Calculated properties

1. Ti<sub>4</sub>Pt<sub>3</sub>NiGe<sub>4</sub> (titanium platinum nickel germanide) (space group R3m): PET-OMat-S (machine-learned potential) (remark: without LO-TO splitting) highest optical phonon frequency at Γ 302 cm⁻¹
2. SrCaS2 (space group R-3m): PBEsol+D3 (remark: without LO-TO splitting) highest optical phonon frequency at Γ 260 cm⁻¹
3. LiAuH<sub>2</sub> (lithium gold hydride) (space group R-3m), ε_[11-20] = -3%, uniaxial: PBEsol+D3 (remark: without LO-TO splitting) highest optical phonon frequency at Γ 2031 cm⁻¹
4. ordered Ta<sub>1.5</sub>Nb<sub>2.5</sub>Pt (space group Amm2), under +3.6% shear between [010] and [100]: DFT (PBEsol) (remark: without LO-TO splitting) highest optical phonon frequency at Γ 236 cm⁻¹
5. Li3NbO4 (space group I4/mmm), +1.5% biaxial strain in the (110) plane, other dimensions held: DFT (PBEsol) (remark: without LO-TO splitting) highest optical phonon frequency at Γ 680 cm⁻¹
6. W2IrRu (space group I4/mmm), on the lattice of W2IrCo: MACE-MPA-0 (machine-learned potential) (remark: without LO-TO splitting) highest optical phonon frequency at Γ 223 cm⁻¹
7. O (space group Cmcm), at 6 GPa: HSE06+D3 (remark: without LO-TO splitting) highest optical phonon frequency at Γ 1742 cm⁻¹
8. KCu<sub>2</sub>VO<sub>4</sub> (potassium copper vanadium oxide) (space group I-42m): DFT (r2SCAN) (remark: without LO-TO splitting) highest optical phonon frequency at Γ 730 cm⁻¹